formula & space group & system & functional & remark & result \\
\hline
LaNb2O7Rb & Imma & mobile electrons & r²SCAN + SOC & - & (PF/τ)_max (300 K) 11 ×10¹⁰ W/(m K² s); (PF/τ)_max (600 K) 20 ×10¹⁰ W/(m K² s); (PF/τ)_max (900 K) 29 ×10¹⁰ W/(m K² s) \\
CCl2N2Sr2 & C2/m & - & r2SCAN & - & strongest IR peak position 2038 1/cm; absolute infrared intensity of the most intense band 3144 km/mol; ΣI_IR 4389 km/mol; max. polar LO freq. 2115 1/cm \\
Bi2IO4Pr & P4/mmm & p-type transport & r²SCAN + SOC & - & S at carrier concentration 1e+18 cm⁻³ and T = 900 K 727 uV/K; S at carrier concentration 1e+19 cm⁻³ and T = 900 K 538 uV/K; S at carrier concentration 1e+20 cm⁻³ and T = 900 K 341 uV/K; S at carrier concentration 1e+21 cm⁻³ and T = 900 K 154 uV/K \\
costibite CoSbS & Pmn21 & electrons & HSE06 + SOC & - & S at carrier concentration 1e+18 cm⁻³ and T = 600 K -506 uV/K; S at carrier concentration 1e+19 cm⁻³ and T = 600 K -451 uV/K; S at carrier concentration 1e+20 cm⁻³ and T = 600 K -269 uV/K; S at carrier concentration 1e+21 cm⁻³ and T = 600 K -142 uV/K \\
Cl4Os & Cmmm & - & r²SCAN+rVV10 & - & average phonon frequency of the Os atoms 144 1/cm; average phonon frequency of the Cl atoms 215 1/cm \\
CuSnTi & P63mc & - & r2SCAN & - & directionally averaged linear thermal expansion coefficient αL at 100 K 4.4 10⁻⁶/K; directionally averaged linear thermal expansion coefficient αL at 200 K 7.3 10⁻⁶/K; directionally averaged linear thermal expansion coefficient αL at 300 K 8.1 10⁻⁶/K; directionally averaged linear thermal expansion coefficient αL at 400 K 8.4 10⁻⁶/K; directionally averaged linear thermal expansion coefficient αL at 500 K 8.6 10⁻⁶/K; directionally averaged linear thermal expansion coefficient αL at 700 K 8.9 10⁻⁶/K \\
PbSe & Cmcm & mobile electrons & r²SCAN + SOC & The undoped crystal's own electrons and holes change the coefficient by 10 μV/K or more up to 10¹⁹ per cm³ at 900 K, and the second set's often at heavier doping and lower temperature too. Those values hang on the gap, and on giving electrons and holes the same relaxation time. r2SCAN usually makes a gap too narrow. HSE06 gives these bands a gap of 0.88 eV & S at carrier concentration 1e+18 cm⁻³ and T = 300 K -431 uV/K; S at carrier concentration 1e+19 cm⁻³ and T = 300 K -247 uV/K; S at carrier concentration 1e+20 cm⁻³ and T = 300 K -125 uV/K; S at carrier concentration 1e+21 cm⁻³ and T = 300 K -46 uV/K \\
CuGd2KSe4 & Cmcm & at 300 K & r²SCAN+rVV10 & - & lattice thermal conductivity along the a axis 3.0 W/(m K); κph ∥ b 1.6 W/(m K); lattice thermal conductivity κl in the c direction 1.6 W/(m K) \\
CuMgO8S2 & P21/c & - & r²SCAN and HSE06 & - & static dielectric constant 6 \\
KMoP2O7 & P21/c & - & r²SCAN+U and HSE06 & - & electronic part of the relative permittivity (εel) 2.70; lattice contribution to the static dielectric constant 3.74; refractive index 1.64; n_max − n_min 0.037; below-bandgap Fresnel reflectance 0.059; αel 13.4 Å³ per formula unit \\
F6FeSr2 & P21/c & - & r²SCAN+U & - & single-axis rms displacement u_rms (Sr, 0 K) 0.043 Å; single-axis rms displacement u_rms (Fe, 0 K) 0.045 Å; single-axis rms displacement u_rms (F, 0 K) 0.066 Å \\
Nd2S2Te & P-3m1 & - & r²SCAN+rVV10 and r²SCAN & - & electron polaron coupling constant α 1.26; electron polaron binding energy 36 meV; electron polaron effective mass 0.67 m₀; dimensionless Fröhlich hole–phonon coupling constant 1.17; E_bind of the hole polaron 33 meV; hole polaron effective mass 0.57 m₀ \\
Ba2HfS2Se2 & I4/mmm & - & r²SCAN+rVV10 & - & formation energy from the elements -2.2 eV atom⁻¹ \\
ScSiTe3 & P-31m & - & r²SCAN+rVV10 & - & single-axis rms displacement u_rms (Sc, 0 K) 0.050 Å; single-axis rms displacement u_rms (Si, 0 K) 0.051 Å; single-axis rms displacement u_rms (Te, 0 K) 0.041 Å \\
Mg2VN3 & Cmc21 & - & r2SCAN & - & peak electromechanical coupling k² of the shear thickness mode 21.9 %; largest effective transverse piezoelectric coefficient of a clamped film 2.05 C m⁻²; maximum thin-film energy harvesting figure of merit 28.1 GPa \\
Al3Ge2NiY3 & P-62m & - & r2SCAN & - & average phonon frequency of the Y atoms 152 1/cm; average phonon frequency of the Ni atoms 150 1/cm; average phonon frequency of the Al atoms 239 1/cm; average phonon frequency of the Ge atoms 160 1/cm \\